Calculated properties

ScMo₂N₃ (space group P6₃/mcm, no. 193) | DFT (r2SCAN) | net magnetization: 0.00 μB per atom
Cu₂TaO₄ (space group P-1, no. 2) | the learned potential PET-MAD, at its own relaxed structure and not DFT's | V_0 (MLIP-relaxed structure): 13.14 Å3/atom | MLIP formation energy (MLIP-relaxed structures): -1.791 eV per atom | formation energy with respect to competing phases, with relaxations and energies from the same ML interatomic potential: 67 meV per atom
Al₂MoSe₄ (space group P6₃/mmc, no. 194) | r²SCAN+rVV10 | mean atomic volume: 22.2 Å3/atom
CaNiO₂ (space group R-3m, no. 166) | r²SCAN+U | net magnetization: 0.00 μB per atom